{"compound": "a-Si3N4 with an areal density of 4.3 per nm² for NH2 and 4.3 per nm² for NH", "system": "reaction N-H* + AlCl3 → N-AlCl2* + HCl, 1.16 nm² slab cell, gas phase at 10 Pa", "method": "transition-state theory on rev-vdW-DF2//r2SCAN+rVV10", "remark": "this method missed its lab check on sticking probabilities; its edge-sharing tetrahedra may be unusually reactive; one patch of a glass that a learned potential made; the adsorbed by-product has given its proton to another atom; the slab has a lower form", "log10 of the net turnover frequency in s⁻¹ at 150 °C, neglecting competing reactions": -0.1, "log10 of the net turnover frequency in s⁻¹ at 250 °C, neglecting competing reactions": 2.5, "log10 of the net turnover frequency in s⁻¹ at 350 °C, neglecting competing reactions": 3.9, "log10 of the net turnover frequency in s⁻¹ at 450 °C, neglecting competing reactions": 4.2}
{"compound": "bare TiN(100) surface", "system": "reaction [C5H7O2]* + Mo(PhEt)2 → [C5H7O2]Mo(PhEt)* + PhEt (Mo(PhEt)2 = bis(ethylbenzene)molybdenum) at a full inhibitor layer of acetylacetone (enol) (bound by Hacac → C5H7O2* + ½ H2; 3.4 per nm²), 1.78 nm² slab cell, gas phase at 10 Pa", "method": "transition-state theory on r2SCAN+rVV10", "remark": "not checked against measurements; a higher saddle may lie on the way; from a constrained structure, not a true saddle; the separated products may be too high; with estimated vibrations", "log10 of the net turnover frequency in s⁻¹ at 150 °C, neglecting competing reactions": -44.5, "log10 of the net turnover frequency in s⁻¹ at 250 °C, neglecting competing reactions": -36.3, "log10 of the net turnover frequency in s⁻¹ at 350 °C, neglecting competing reactions": -30.8}
{"compound": "Si0.5Ge0.5(100)-2×1 surface with one hydrogen atom bonded to each end of every dimer", "system": "reaction Ge-H* + SiH4 → Ge-SiH3* + H2, 1.22 nm² slab cell, gas phase at 10 Pa", "method": "transition-state theory on ωB97M-V//r2SCAN+rVV10", "remark": "r2SCAN+rVV10 missed its lab check on sticking probabilities; one random arrangement of the alloy", "log10 of the net turnover frequency in s⁻¹ at 150 °C, neglecting competing reactions": -23.0, "log10 of the net turnover frequency in s⁻¹ at 250 °C, neglecting competing reactions": -18.1, "log10 of the net turnover frequency in s⁻¹ at 350 °C, neglecting competing reactions": -14.8, "log10 of the net turnover frequency in s⁻¹ at 450 °C, neglecting competing reactions": -12.4}
{"compound": "bare a-HfO2", "system": "reaction MoCl5 → MoCl4* + Cl* at a full inhibitor layer of aniline (bound by aniline → C6H6N* + H*; 1.7 per nm²), less one molecule per cell,, 1.19 nm² slab cell, gas phase at 10 Pa", "method": "transition-state theory on r2SCAN+rVV10", "remark": "not checked against measurements; one patch of a glass that a learned potential made; the product can fall back, so it assumes a further step that takes 1 s; the reference layer relaxed to a lower form; with estimated vibrations", "log10 of the net turnover frequency in s⁻¹ at 250 °C, neglecting competing reactions": -1.3, "log10 of the net turnover frequency in s⁻¹ at 400 °C, neglecting competing reactions": -1.0, "log10 of the net turnover frequency in s⁻¹ at 550 °C, neglecting competing reactions": -0.8}
{"compound": "bare Ru(0001)", "system": "reaction Hf(NMe2)4 → Hf(NMe2)3* + NMe2* (Hf(NMe2)4 = tetrakis(dimethylamido)hafnium) at a full inhibitor layer of butanoic acid (bound by nPrCOOH → C4H7O2* + ½ H2; 6.3 per nm²), less one molecule per cell,, 1.57 nm² cell, gas at 10 Pa", "method": "transition-state theory on optB88-vdW//r2SCAN+rVV10", "remark": "not checked against measurements; from a constrained structure, not a true saddle; the final products' energy is unknown; with estimated vibrations", "log10 of the net turnover frequency in s⁻¹ at 150 °C, neglecting competing reactions": -53.9, "log10 of the net turnover frequency in s⁻¹ at 250 °C, neglecting competing reactions": -44.9, "log10 of the net turnover frequency in s⁻¹ at 350 °C, neglecting competing reactions": -38.7}
{"compound": "bare Cu(111)", "system": "reaction [CH2O3S]H* + RuO4 → [CH2O3S]ORuO2(OH)* at a full inhibitor layer of methanesulfonic acid (bound by MeSO3H → CH3SO3* + ½ H2; 5.4 per nm²), 1.48 nm² cell, gas at 10 Pa", "method": "transition-state theory on r2SCAN+rVV10", "remark": "not checked against measurements; an unconfirmed saddle; the adsorbed precursor is ionized, so this holds only at about one per cell; the reference layer relaxed to a lower form; with estimated vibrations", "log10 of the net turnover frequency in s⁻¹ at 150 °C, neglecting competing reactions": -9.0, "log10 of the net turnover frequency in s⁻¹ at 250 °C, neglecting competing reactions": -7.3, "log10 of the net turnover frequency in s⁻¹ at 350 °C, neglecting competing reactions": -6.0}
{"compound": "a-SiO2 with an OH site density of 4.1 sites/nm²", "system": "reaction O-H* + Hf(NMe2)4 → O-Hf(NMe2)3* + HNMe2 (Hf(NMe2)4 = tetrakis(dimethylamido)hafnium) at a full inhibitor layer of CF3COOH (bound by CF3COOH + OH* → C2O2F3* + H2O; 3.4 per nm²), 1.45 nm² slab cell, gas phase at 10 Pa", "method": "transition-state theory on rev-vdW-DF2//r2SCAN+rVV10", "remark": "not checked against measurements; from a constrained structure, not a true saddle; one patch of a glass that a learned potential made; the slab has a lower form; with estimated vibrations", "log10 of the net turnover frequency in s⁻¹ at 150 °C, neglecting competing reactions": -10.4, "log10 of the net turnover frequency in s⁻¹ at 250 °C, neglecting competing reactions": -9.5, "log10 of the net turnover frequency in s⁻¹ at 350 °C, neglecting competing reactions": -8.8}
{"compound": "a-Al2O3 with an OH site density of 7.2 sites/nm²", "system": "reaction nPrCOOH → C4H7O2* + H* (by O-H scission; nPrCOOH = butanoic acid), 1.11 nm² slab cell, gas phase at 10 Pa", "method": "transition-state theory on rev-vdW-DF2//r2SCAN+rVV10", "remark": "this method missed its lab check on sticking probabilities; one patch of a glass that a learned potential made; the product can fall back, so it assumes a further step that takes 1 s; the slab has a lower form; with estimated vibrations", "log10 of the net turnover frequency in s⁻¹ at 150 °C, neglecting competing reactions": -1.2, "log10 of the net turnover frequency in s⁻¹ at 250 °C, neglecting competing reactions": -2.5, "log10 of the net turnover frequency in s⁻¹ at 350 °C, neglecting competing reactions": -4.4, "log10 of the net turnover frequency in s⁻¹ at 450 °C, neglecting competing reactions": -5.8}
{"compound": "bare (110) face of molybdenum", "system": "reaction Mo(NtBu)2(NMe2)2 → Mo(NtBu)2(NMe2)* + NMe2* (Mo(NtBu)2(NMe2)2 = bis(tert-butylimido)bis(dimethylamido)molybdenum) at a full inhibitor layer of butanethiol (bound by BuSH → C4H9S* + ½ H2; 5.9 per nm²), 1.54 nm² slab cell, gas phase at 10 Pa", "method": "transition-state theory on optB88-vdW//r2SCAN+rVV10", "remark": "not checked against measurements; a surface atom is drawn up, over an unknown barrier; from a constrained structure, not a true saddle; its electronic state is in doubt; the final products' energy is unknown; the top may be a constrained point on the way into the layer; with estimated vibrations", "log10 of the net turnover frequency in s⁻¹ at 150 °C, neglecting competing reactions": -87.6, "log10 of the net turnover frequency in s⁻¹ at 250 °C, neglecting competing reactions": -72.1, "log10 of the net turnover frequency in s⁻¹ at 350 °C, neglecting competing reactions": -61.5}
{"compound": "hydroxylated ZrO2(-111) in the monoclinic phase, with 4.5 bridging OH/nm²", "system": "reaction O-H* + MoCl5 → O-MoCl4* + HCl at a full inhibitor layer of trimethoxy(propyl)silane (bound by Si(nPr)(OMe)3 + H* → SiC5H13O2* + CH4O; 2.3 per nm²), 1.33 nm² slab cell, gas phase at 10 Pa", "method": "transition-state theory on rev-vdW-DF2//r2SCAN+rVV10", "remark": "not checked against measurements; a higher saddle may lie on the way; a product has no bond to the surface, and might desorb; a surface atom is drawn up, over an unknown barrier; from a constrained structure, not a true saddle; other bonds change too; with estimated vibrations", "log10 of the net turnover frequency in s⁻¹ at 250 °C, neglecting competing reactions": -25.6, "log10 of the net turnover frequency in s⁻¹ at 400 °C, neglecting competing reactions": -20.0, "log10 of the net turnover frequency in s⁻¹ at 550 °C, neglecting competing reactions": -16.4}
{"compound": "bare (110) face of tungsten", "system": "reaction HfCp(NMe2)3 → Hf(C5H5)(NMe2)2* + NMe2* (HfCp(NMe2)3 = (cyclopentadienyl)tris(dimethylamido)hafnium) at a full inhibitor layer of iodoethane (bound by EtI → C2H4* + I* + ½ H2; 2.7 per nm²), 1.48 nm² slab cell, gas phase at 10 Pa", "method": "transition-state theory on rev-vdW-DF2//r2SCAN+rVV10", "remark": "not checked against measurements; the inhibitors move aside, over an unknown barrier; with estimated vibrations", "log10 of the net turnover frequency in s⁻¹ at 150 °C, neglecting competing reactions": -25.7, "log10 of the net turnover frequency in s⁻¹ at 250 °C, neglecting competing reactions": -22.1, "log10 of the net turnover frequency in s⁻¹ at 350 °C, neglecting competing reactions": -19.7}
{"compound": "amorphous MoO3 with an OH density of 4.1 nm⁻², as a model of native Mo oxide", "system": "reaction O-H* + HfCpCl3 → O-HfCl3* + CpH (HfCpCl3 = trichloro(cyclopentadienyl)hafnium), 1.46 nm² slab cell, gas phase at 10 Pa", "method": "transition-state theory on optB88-vdW//r2SCAN+rVV10", "remark": "r2SCAN+rVV10 missed its lab check on sticking probabilities; one patch of a glass that a learned potential made; with estimated vibrations", "log10 of the net turnover frequency in s⁻¹ at 150 °C, neglecting competing reactions": -5.0, "log10 of the net turnover frequency in s⁻¹ at 250 °C, neglecting competing reactions": -4.4, "log10 of the net turnover frequency in s⁻¹ at 350 °C, neglecting competing reactions": -4.0, "log10 of the net turnover frequency in s⁻¹ at 450 °C, neglecting competing reactions": -3.7}